Crystal & Symmetry & System & Theory & Result \\
\hline
Cu & Fm-3m, No. 225 & brittle cleavage along a (100) sheet of La solutes occupying Cu lattice sites, 1 La per 4 primitive in-plane unit cells (planar density 3.92 × 10¹⁴ cm⁻²), electrically neutral cell, fracture plane between layers 1.79 Å apart, La inside the crystal before fracture & DFT (r2SCAN) & Bader charge on La 1.06 e; d_min(La-Cu) 2.527 Å; out-of-plane expansion at the sheet 0.71 Å \\
Pd2Si & P-62m, No. 189 & point defect La_Pd, lowest-energy inequivalent site & DFT (r2SCAN) & Bader charge on La 1.54 e; local magnetic moment on La 0 μ_B; relaxation volume 22.8 Å^3; d_min(La-Pd) 2.82 Å; d_min(La-Si) 3.10 Å \\
RuTi & Pm-3m & La migration by the vacancy mechanism, on Ti's site, paired with a vacancy of Ti & DFT (r2SCAN) & Bader charge of La in the lowest-energy configuration 0.95 e; La magnetic moment in the lowest-energy configuration 0 μ_B; ΔV_rel (ground state) 7.4 Å^3; shortest La-Ru distance in the lowest-energy state 2.67 Å; shortest La-Ti distance in the lowest-energy state 3.17 Å \\
AlRu & Pm-3m, No. 221 & La diffusion by exchange with a vacancy, La substituting for Ru together with an Ru vacancy as the initial state, whose lowest-energy solute-vacancy complex places La on an Al site & DFT (r2SCAN) & Bader charge of La in the lowest-energy configuration 0.80 e; La magnetic moment in the lowest-energy configuration 0 μ_B; ΔV_rel (ground state) 12.8 Å^3; shortest La-Ru distance in the lowest-energy state 2.51 Å; shortest La-Al distance in the lowest-energy state 2.92 Å \\